DFT-r2SCAN run on Ru [P63/mmc], cleavage through a sheet of Co on Ru sites in the (0001) plane, 7.9 Co per nm² or 1 per 2 primitive cells of the plane, neutral cell, cut between atomic planes 2.13 Å apart finished: cleavage stress σ at an opening of 2.2 Å (unrelaxed) = 6.86 GPa